Compound & Space group & Theory & Remark & Energy of mixing from In2Al5GaTe4S4 and In2Al5GaSe4S4 in the Cm structure [meV/atom] \\
\hline
In2Al5GaTe2Se2S4 & Cm & DFT (LDA) & doubtful: it includes the strain energy of another functional's geometry & 0.159 \\